DFT results

With PBEsol, harmonic, we obtain for Cs1 Pa1 S3 (Pm-3m, #221) (element: Cs) a lowest zone-centre optic phonon wavenumber calculated with PBEsol (negative when imaginary) of 63 cm⁻¹, a GGA-PBEsol frequency of the top Gamma-point phonon excluding the LO shift of 274 cm⁻¹, a PBEsol frequency of the softest cell-doubling mode (negative values denote imaginary modes) of 47 cm⁻¹, a most negative imaginary-mode wavenumber calculated with the PBEsol functional (0 if none) of 0 cm⁻¹, an ω_max (PBEsol phonons) of 420 cm⁻¹ and a mean vibrational frequency calculated with the PBEsol functional of 140 cm⁻¹.

Calculations on Co1 Li3 Ni1 O5 (P-1, #2) (element: Li) with PBEsol, harmonic yield a lowest zone-centre optic phonon wavenumber calculated with PBEsol (negative when imaginary) of 191 cm⁻¹, a GGA-PBEsol frequency of the top Gamma-point phonon excluding the LO shift of 611 cm⁻¹, a PBEsol frequency of the softest cell-doubling mode (negative values denote imaginary modes) of 87 cm⁻¹, a most negative imaginary-mode wavenumber calculated with the PBEsol functional (0 if none) of 0 cm⁻¹, an ω_max (PBEsol phonons) of 644 cm⁻¹ and a mean vibrational frequency calculated with the PBEsol functional of 407 cm⁻¹.

With PBEsol, harmonic, we obtain for H6 Ti1 V2 (I4/mmm, #139) (element: H) a lowest zone-centre optic phonon wavenumber calculated with PBEsol (negative when imaginary) of 189 cm⁻¹, a GGA-PBEsol frequency of the top Gamma-point phonon excluding the LO shift of 1435 cm⁻¹, a PBEsol frequency of the softest cell-doubling mode (negative values denote imaginary modes) of 99 cm⁻¹, a most negative imaginary-mode wavenumber calculated with the PBEsol functional (0 if none) of 0 cm⁻¹, an ω_max (PBEsol phonons) of 1462 cm⁻¹ and a mean vibrational frequency calculated with the PBEsol functional of 959 cm⁻¹.

Calculations on CdAs2 (Pna21) with PBEsol, harmonic yield a lowest zone-centre optic phonon wavenumber calculated with PBEsol (negative when imaginary) of 39 cm⁻¹, a GGA-PBEsol frequency of the top Gamma-point phonon excluding the LO shift of 259 cm⁻¹, a PBEsol frequency of the softest cell-doubling mode (negative values denote imaginary modes) of 27 cm⁻¹, a most negative imaginary-mode wavenumber calculated with the PBEsol functional (0 if none) of 0 cm⁻¹, an ω_max (PBEsol phonons) of 260 cm⁻¹ and a mean vibrational frequency calculated with the PBEsol functional of 146 cm⁻¹.

Calculations on RbWMo2S3 (Pm) with PBEsol, harmonic yield a lowest zone-centre optic phonon wavenumber calculated with PBEsol (negative when imaginary) of 41 cm⁻¹, a GGA-PBEsol frequency of the top Gamma-point phonon excluding the LO shift of 362 cm⁻¹, a PBEsol frequency of the softest cell-doubling mode (negative values denote imaginary modes) of 19 cm⁻¹, a most negative imaginary-mode wavenumber calculated with the PBEsol functional (0 if none) of 0 cm⁻¹, an ω_max (PBEsol phonons) of 369 cm⁻¹ and a mean vibrational frequency calculated with the PBEsol functional of 206 cm⁻¹.

With PBEsol, harmonic, we obtain for As1 Cs1 Cu2 (Fd-3m, #227) (element: Cs) a lowest zone-centre optic phonon wavenumber calculated with PBEsol (negative when imaginary) of -17 cm⁻¹, a GGA-PBEsol frequency of the top Gamma-point phonon excluding the LO shift of 348 cm⁻¹, a PBEsol frequency of the softest cell-doubling mode (negative values denote imaginary modes) of -43 cm⁻¹, a most negative imaginary-mode wavenumber calculated with the PBEsol functional (0 if none) of -43 cm⁻¹ and an ω_max (PBEsol phonons) of 349 cm⁻¹.

Calculations on B2 O4 Sr1 (C2, #5) with PBEsol, harmonic yield a lowest zone-centre optic phonon wavenumber calculated with PBEsol (negative when imaginary) of 108 cm⁻¹, a GGA-PBEsol frequency of the top Gamma-point phonon excluding the LO shift of 1459 cm⁻¹, a PBEsol frequency of the softest cell-doubling mode (negative values denote imaginary modes) of 49 cm⁻¹, an ω_max (PBEsol phonons) of 1559 cm⁻¹, a mean vibrational frequency calculated with the PBEsol functional of 561 cm⁻¹ and an edge ratio ν_high/ν_low of the lowest-frequency vibrational band gap calculated with PBEsol (1 if no gap opens) of 1.05.

With PBEsol, harmonic, we obtain for Na1 P1 Sr1 (P6_3/mmc, #194) (element: Sr) a lowest zone-centre optic phonon wavenumber calculated with PBEsol (negative when imaginary) of -54 cm⁻¹, a GGA-PBEsol frequency of the top Gamma-point phonon excluding the LO shift of 285 cm⁻¹, a PBEsol frequency of the softest cell-doubling mode (negative values denote imaginary modes) of -69 cm⁻¹, a most negative imaginary-mode wavenumber calculated with the PBEsol functional (0 if none) of -69 cm⁻¹ and an ω_max (PBEsol phonons) of 322 cm⁻¹.

Calculations on K1 Lu1 O2 (P6_3/mmc, #194) (element: Lu) with PBEsol, harmonic yield a lowest zone-centre optic phonon wavenumber calculated with PBEsol (negative when imaginary) of 42 cm⁻¹, a GGA-PBEsol frequency of the top Gamma-point phonon excluding the LO shift of 498 cm⁻¹, a PBEsol frequency of the softest cell-doubling mode (negative values denote imaginary modes) of 28 cm⁻¹, a most negative imaginary-mode wavenumber calculated with the PBEsol functional (0 if none) of 0 cm⁻¹, an ω_max (PBEsol phonons) of 515 cm⁻¹ and a mean vibrational frequency calculated with the PBEsol functional of 258 cm⁻¹.

Calculations on Bi1 La1 O6 Ra2 (R-3, #148) with PBEsol, harmonic yield a lowest zone-centre optic phonon wavenumber calculated with PBEsol (negative when imaginary) of 15 cm⁻¹, a GGA-PBEsol frequency of the top Gamma-point phonon excluding the LO shift of 635 cm⁻¹, a PBEsol frequency of the softest cell-doubling mode (negative values denote imaginary modes) of 42 cm⁻¹, a most negative imaginary-mode wavenumber calculated with the PBEsol functional (0 if none) of 0 cm⁻¹, an ω_max (PBEsol phonons) of 636 cm⁻¹ and a mean vibrational frequency calculated with the PBEsol functional of 234 cm⁻¹.

With harmonic phonons (PBEsol, with r2SCAN's Born charges), we obtain for In2 P3 Rb1 Zn1 (P4_2/mmc, #131) (element: Rb) a lowest zone-centre optic phonon wavenumber calculated with PBEsol (negative when imaginary) of 23 cm⁻¹, a GGA-PBEsol frequency of the top Gamma-point phonon excluding the LO shift of 370 cm⁻¹, a PBEsol frequency of the softest cell-doubling mode (negative values denote imaginary modes) of 18 cm⁻¹, a most negative imaginary-mode wavenumber calculated with the PBEsol functional (0 if none) of 0 cm⁻¹, an ω_max (PBEsol phonons) of 370 cm⁻¹ and a mean vibrational frequency calculated with the PBEsol functional of 166 cm⁻¹.

Calculations on NaTa(BO3)2 (R-3) with PBEsol, harmonic yield a lowest zone-centre optic phonon wavenumber calculated with PBEsol (negative when imaginary) of 142 cm⁻¹, a GGA-PBEsol frequency of the top Gamma-point phonon excluding the LO shift of 1224 cm⁻¹, a PBEsol frequency of the softest cell-doubling mode (negative values denote imaginary modes) of 36 cm⁻¹, a most negative imaginary-mode wavenumber calculated with the PBEsol functional (0 if none) of 0 cm⁻¹, an ω_max (PBEsol phonons) of 1410 cm⁻¹ and a mean vibrational frequency calculated with the PBEsol functional of 508 cm⁻¹.

With PBEsol, harmonic, we obtain for Li1 N2 Nb1 (P6_3/mmc, #194) (element: Li) a lowest zone-centre optic phonon wavenumber calculated with PBEsol (negative when imaginary) of 29 cm⁻¹, a GGA-PBEsol frequency of the top Gamma-point phonon excluding the LO shift of 656 cm⁻¹, a PBEsol frequency of the softest cell-doubling mode (negative values denote imaginary modes) of -59 cm⁻¹, a most negative imaginary-mode wavenumber calculated with the PBEsol functional (0 if none) of -59 cm⁻¹ and an ω_max (PBEsol phonons) of 692 cm⁻¹.

Calculations on Ge1 Pa1 Pt1 (P3m1, #156) with PBEsol, harmonic yield a lowest zone-centre optic phonon wavenumber calculated with PBEsol (negative when imaginary) of 80 cm⁻¹, a GGA-PBEsol frequency of the top Gamma-point phonon excluding the LO shift of 243 cm⁻¹, a PBEsol frequency of the softest cell-doubling mode (negative values denote imaginary modes) of -32 cm⁻¹, a most negative imaginary-mode wavenumber calculated with the PBEsol functional (0 if none) of -32 cm⁻¹ and an ω_max (PBEsol phonons) of 259 cm⁻¹.

With PBEsol, harmonic, we obtain for Ag2 Pa1 (R-3m, #166) (element: Pa) a lowest zone-centre optic phonon wavenumber calculated with PBEsol (negative when imaginary) of 55 cm⁻¹, a GGA-PBEsol frequency of the top Gamma-point phonon excluding the LO shift of 151 cm⁻¹, a PBEsol frequency of the softest cell-doubling mode (negative values denote imaginary modes) of 28 cm⁻¹, a most negative imaginary-mode wavenumber calculated with the PBEsol functional (0 if none) of 0 cm⁻¹, an ω_max (PBEsol phonons) of 159 cm⁻¹ and a mean vibrational frequency calculated with the PBEsol functional of 98 cm⁻¹.

Calculations on Pb2 S4 Sc1 Tl1 (Cmmm, #65) with PBEsol, harmonic yield a lowest zone-centre optic phonon wavenumber calculated with PBEsol (negative when imaginary) of 37 cm⁻¹, a GGA-PBEsol frequency of the top Gamma-point phonon excluding the LO shift of 259 cm⁻¹, a PBEsol frequency of the softest cell-doubling mode (negative values denote imaginary modes) of 17 cm⁻¹, a most negative imaginary-mode wavenumber calculated with the PBEsol functional (0 if none) of 0 cm⁻¹, an ω_max (PBEsol phonons) of 292 cm⁻¹ and a mean vibrational frequency calculated with the PBEsol functional of 139 cm⁻¹.